DFT results

* amorphous InGaZnO4 (cooled at 270 K/ps), Zn atom (bonded to 4 O; 3.75 Å from the defect) at interstitial H (charge -1; as H on metal; nearest metals In at 1.9 Å, In at 1.9 Å, Zn at 2.9 Å, Ga at 3.1 Å and Zn at 3.7 Å): r2SCAN meta-GGA (remark: such values missed their lab check; a learned potential made the glass; usually not the lowest form at this charge) electric quadrupole interaction constant C_Q(⁶⁷Zn) 25.2 MHz, asymmetry η_Q of the quadrupole coupling tensor 0.44